solid Lu(diglyme)(hfac)3, molecular crystal, space group Pna21, 4 formula units per primitive cell, hypothetical packing copied from the Tb analogue
functional: r2SCAN-D4//rev-vdW-DF2
remark: the same calculation in rev-vdW-DF2 missed its lab check on differences between like compounds
sublimation energy at 0 K without ZPE: 137.6 kJ/mol
sublimation enthalpy at 298 K from the static energy with a −2RT correction: 132.6 kJ/mol
D4 dispersion contribution to the static sublimation energy: 80.3 kJ/mol

the sublimation 1/2 Y2(C2H12B2N)6(s) → YB6C6H36N3(g) (C2H12B2N has SMILES [BH3-][N+]([BH3-])(C)C), molecular crystal, space group Pna21, 4 formula units per primitive cell
functional: r2SCAN-D4//rev-vdW-DF2
remark: the same calculation in rev-vdW-DF2 missed its lab check on differences between like compounds
sublimation energy at 0 K without ZPE: 101.3 kJ/mol
sublimation enthalpy at 298 K from the static energy with a −2RT correction: 96.3 kJ/mol

solid Hf(C11H20N3)(iPr-guan)(NMe2)2 (C11H20N3 has SMILES CC(C)(C)n1ccn(C(C)(C)C)c1=[N-]), molecular crystal, space group P212121, 4 formula units per primitive cell, hypothetical packing copied from the Ti analogue
functional: r2SCAN+rVV10//rev-vdW-DF2
remark: the same calculation in rev-vdW-DF2 missed its lab check on differences between like compounds
sublimation energy at 0 K without ZPE: 153.5 kJ/mol
sublimation enthalpy at 298 K from the static energy with a −2RT correction: 148.6 kJ/mol

solid Hf(C8H14NO2)2(NEt2)2 (C8H14NO2 has SMILES COCCN=C(C)C=C(C)[O-]), molecular crystal, P21/c symmetry, primitive-cell Z = 4, hypothetical structure with the Zr analogue as template
functional: PBE0-D4//rev-vdW-DF2
remark: the same calculation in rev-vdW-DF2 missed its lab check on differences between like compounds
sublimation energy at 0 K without ZPE: 125.4 kJ/mol
sublimation enthalpy at 298 K from the static energy with a −2RT correction: 120.5 kJ/mol
D4 dispersion contribution to the static sublimation energy: 155.0 kJ/mol

solid Al2Co(acac)4(OiPr)4, crystalline molecular solid, C2/c symmetry, primitive-cell Z = 2
functional: rev-vdW-DF2
remark: this method missed its lab check on differences between like compounds; this functional's sublimation energies depend on the pseudopotentials
sublimation energy at 0 K without ZPE: 193.0 kJ/mol
sublimation enthalpy at 298 K from the static energy with a −2RT correction: 188.0 kJ/mol
negative of the intermolecular lattice energy: 201.3 kJ/mol
molecular relaxation energy (gas-phase minimum minus isolated molecule at its crystal geometry): -8.4 kJ/mol

solid Ga(C8H13O3)3 (C8H13O3 has SMILES CC([O-])=CC(=O)OC(C)(C)C), molecular crystal, P21/c symmetry, primitive-cell Z = 4, hypothetical structure with the Al analogue as template
functional: r2SCAN-D4//rev-vdW-DF2
remark: the same calculation in rev-vdW-DF2 missed its lab check on differences between like compounds
sublimation energy at 0 K without ZPE: 144.6 kJ/mol
sublimation enthalpy at 298 K from the static energy with a −2RT correction: 139.7 kJ/mol
D4 dispersion contribution to the static sublimation energy: 105.1 kJ/mol

transfer of BiF5 from the crystal to the gas phase, chain structure, space group I4/m, 1 formula unit per primitive cell
functional: rev-vdW-DF2
remark: this method missed its lab check on differences between like compounds; the crystal's bond lengths may be wrong, to judge by measurements; this functional's sublimation energies depend on the pseudopotentials
sublimation energy at 0 K without ZPE: 92.1 kJ/mol
heat of sublimation at 298 K: 87.3 kJ/mol

solid Mn(C7H11)(CO)3 (C7H11 has SMILES C=C(C)[CH-]C(=C)C), crystalline molecular solid, P21/m symmetry, primitive-cell Z = 2
functional: r2SCAN-D4//rev-vdW-DF2
remark: the same calculation in rev-vdW-DF2 missed its lab check on differences between like compounds
sublimation energy at 0 K without ZPE: 84.0 kJ/mol
heat of sublimation at 298 K: 78.9 kJ/mol
D4 dispersion contribution to the static sublimation energy: 50.3 kJ/mol

solid Fe(C18H26Si) (C18H26Si has SMILES CC1(C)C=C[C-]([Si](C)(C)[C-]2C=CC(C)(C)C=C2)C=C1), molecular crystal, space group P21/c, 4 formula units per primitive cell
functional: PBE0-D4//rev-vdW-DF2
remark: the same calculation in rev-vdW-DF2 missed its lab check on differences between like compounds
sublimation energy at 0 K without ZPE: 92.9 kJ/mol
sublimation enthalpy at 298 K from the static energy with a −2RT correction: 88.0 kJ/mol
D4 dispersion contribution to the static sublimation energy: 107.1 kJ/mol

solid Os(C18H30)(cod) (C18H30 has SMILES CCc1c(CC)c(CC)c(CC)c(CC)c1CC), molecular crystal, P-1 symmetry, primitive-cell Z = 2, hypothetical structure with the Ru analogue as template
functional: r2SCAN+rVV10//rev-vdW-DF2
remark: the same calculation in rev-vdW-DF2 missed its lab check on differences between like compounds
sublimation energy at 0 K without ZPE: 156.7 kJ/mol
sublimation enthalpy at 298 K from the static energy with a −2RT correction: 151.8 kJ/mol

solid Ta(C5H7N2)5 (C5H7N2 has SMILES Cc1cc(C)[n-]n1), molecular crystal, space group P21/c, 4 formula units per primitive cell
functional: rev-vdW-DF2
remark: this method missed its lab check on differences between like compounds; this functional's sublimation energies depend on the pseudopotentials
sublimation energy at 0 K without ZPE: 163.1 kJ/mol
sublimation enthalpy at 298 K from the static energy with a −2RT correction: 158.1 kJ/mol
negative of the intermolecular lattice energy: 177.2 kJ/mol
molecular relaxation energy (gas-phase minimum minus isolated molecule at its crystal geometry): -14.2 kJ/mol

solid Fe(C4H6O2)(CO)4 (C4H6O2 has SMILES C=CC(=O)OC), crystalline molecular solid, P21/c symmetry, primitive-cell Z = 4
functional: r2SCAN+rVV10//rev-vdW-DF2
remark: the same calculation in rev-vdW-DF2 missed its lab check on differences between like compounds
sublimation energy at 0 K without ZPE: 102.3 kJ/mol
sublimation enthalpy at 298 K from the static energy with a −2RT correction: 97.4 kJ/mol

solid Ca(C9H23N3)(C2H12B2N)2 (C9H23N3 has SMILES CN(C)CCN(C)CCN(C)C, C2H12B2N has SMILES [BH3-][N+]([BH3-])(C)C), molecular crystal, space group P21/c, 4 formula units per primitive cell, hypothetical packing copied from the Ba analogue
functional: PBE0-D4//rev-vdW-DF2
remark: the same calculation in rev-vdW-DF2 missed its lab check on differences between like compounds
sublimation energy at 0 K without ZPE: 130.1 kJ/mol
sublimation enthalpy at 298 K from the static energy with a −2RT correction: 125.1 kJ/mol
D4 dispersion contribution to the static sublimation energy: 127.5 kJ/mol

sublimation Al2(C9H14N2)2(Me)2(s) → Al2(C9H14N2)2(Me)2(g) (C9H14N2 has SMILES CC(C)(C)[N-]Cc1ccc[n-]1), crystalline molecular solid, P21/c symmetry, primitive-cell Z = 4
functional: r2SCAN-D4//rev-vdW-DF2
remark: the same calculation in rev-vdW-DF2 missed its lab check on differences between like compounds
sublimation energy at 0 K without ZPE: 129.4 kJ/mol
sublimation enthalpy at 298 K from the static energy with a −2RT correction: 124.5 kJ/mol
D4 dispersion contribution to the static sublimation energy: 86.7 kJ/mol

the sublimation 1/2 Zn2(C6H19N4Si)2(hmds)2(s) → ZnC12H37N5Si3(g) (C6H19N4Si has SMILES CN(C)[Si]([NH-])(N(C)C)N(C)C), molecular crystal, space group P21/c, 2 formula units per primitive cell
functional: PBE0-D4//rev-vdW-DF2
remark: the same calculation in rev-vdW-DF2 missed its lab check on differences between like compounds
sublimation energy at 0 K without ZPE: 151.7 kJ/mol
sublimation enthalpy at 298 K from the static energy with a −2RT correction: 146.7 kJ/mol

solid Hf(C5H5)2(CH6B)Cl (CH6B has SMILES [BH3-]C), molecular crystal, P21/c symmetry, primitive-cell Z = 8, hypothetical structure with the Zr analogue as template
functional: r2SCAN+rVV10//rev-vdW-DF2
remark: the same calculation in rev-vdW-DF2 missed its lab check on differences between like compounds
sublimation energy at 0 K without ZPE: 118.2 kJ/mol
sublimation enthalpy at 298 K from the static energy with a −2RT correction: 113.3 kJ/mol

solid W(C5H5)(allyl)(CO)2, hypothetical molecular crystal built by substitution in the Cr analogue's structure, P21/c, 8 f.u. in the primitive cell, crystallographic disorder replaced by an ordered arrangement
functional: rev-vdW-DF2
remark: this method missed its lab check on differences between like compounds; this functional's sublimation energies depend on the pseudopotentials
sublimation energy at 0 K without ZPE: 100.8 kJ/mol
sublimation enthalpy at 298 K from the static energy with a −2RT correction: 95.9 kJ/mol
negative of the intermolecular lattice energy: 104.1 kJ/mol
molecular relaxation energy (gas-phase minimum minus isolated molecule at its crystal geometry): -3.2 kJ/mol

solid Pt(cod)(Me)Br, molecular crystal, P212121, Z = 4 (primitive cell)
functional: rev-vdW-DF2
remark: this method missed its lab check on differences between like compounds; this functional's sublimation energies depend on the pseudopotentials
sublimation energy at 0 K without ZPE: 113.1 kJ/mol
heat of sublimation at 298 K: 109.6 kJ/mol
negative of the intermolecular lattice energy: 116.8 kJ/mol
molecular relaxation energy (gas-phase minimum minus isolated molecule at its crystal geometry): -3.7 kJ/mol

solid Dy(C10H10F7O2)3(phen) (C10H10F7O2 has SMILES CC(C)(C)C(=O)C=C([O-])C(F)(F)C(F)(F)C(F)(F)F), crystalline molecular solid, P21/c symmetry, primitive-cell Z = 4
functional: rev-vdW-DF2
remark: this method missed its lab check on differences between like compounds; this functional's sublimation energies depend on the pseudopotentials
sublimation energy at 0 K without ZPE: 197.1 kJ/mol
sublimation enthalpy at 298 K from the static energy with a −2RT correction: 192.2 kJ/mol
negative of the intermolecular lattice energy: 220.9 kJ/mol
molecular relaxation energy (gas-phase minimum minus isolated molecule at its crystal geometry): -23.7 kJ/mol

solid Fe(C16H22Si2) (C16H22Si2 has SMILES C=C([Si](C)(C)[c-]1cccc1)[Si](C)(C)[c-]1cccc1), molecular crystal, space group P21/c, 4 formula units per primitive cell
functional: rev-vdW-DF2
remark: this method missed its lab check on differences between like compounds; this functional's sublimation energies depend on the pseudopotentials
sublimation energy at 0 K without ZPE: 113.9 kJ/mol
sublimation enthalpy at 298 K from the static energy with a −2RT correction: 109.0 kJ/mol
negative of the intermolecular lattice energy: 117.9 kJ/mol
molecular relaxation energy (gas-phase minimum minus isolated molecule at its crystal geometry): -4.0 kJ/mol

solid Pb(C13H22NS2)2 (C13H22NS2 has SMILES S=C([S-])N(C1CCCCC1)C1CCCCC1), crystalline molecular solid, P21/c symmetry, primitive-cell Z = 4
functional: rev-vdW-DF2
remark: this method missed its lab check on differences between like compounds; this functional's sublimation energies depend on the pseudopotentials
sublimation energy at 0 K without ZPE: 219.0 kJ/mol
sublimation enthalpy at 298 K from the static energy with a −2RT correction: 214.1 kJ/mol
negative of the intermolecular lattice energy: 231.1 kJ/mol
molecular relaxation energy (gas-phase minimum minus isolated molecule at its crystal geometry): -12.1 kJ/mol

solid Hf(C9H16NO2)2(NEt2)2 (C9H16NO2 has SMILES COCCCN=C(C)C=C(C)[O-]), molecular crystal, C2/c symmetry, primitive-cell Z = 2, hypothetical structure with the Zr analogue as template
functional: r2SCAN+rVV10//rev-vdW-DF2
remark: the same calculation in rev-vdW-DF2 missed its lab check on differences between like compounds
sublimation energy at 0 K without ZPE: 169.9 kJ/mol
sublimation enthalpy at 298 K from the static energy with a −2RT correction: 164.9 kJ/mol

volatilization of 2 formula units of crystalline Dy(C5H5)2Cl as one Dy2C20Cl2H20 molecule, chain structure, space group P212121, 4 formula units per primitive cell
functional: r2SCAN-D4//rev-vdW-DF2
remark: the same calculation in rev-vdW-DF2 missed its lab check on differences between like compounds
sublimation energy at 0 K without ZPE: 132.7 kJ/mol
heat of sublimation at 298 K: 126.5 kJ/mol

solid Cu(C5H2F7N2)2 (C5H2F7N2 has SMILES N=C(C(F)=C([NH-])C(F)(F)F)C(F)(F)F), molecular crystal, space group P42/n, 4 formula units per primitive cell
functional: r2SCAN-D4//rev-vdW-DF2
remark: the same calculation in rev-vdW-DF2 missed its lab check on differences between like compounds
sublimation energy at 0 K without ZPE: 119.1 kJ/mol
heat of sublimation at 298 K: 114.5 kJ/mol
D4 dispersion contribution to the static sublimation energy: 68.9 kJ/mol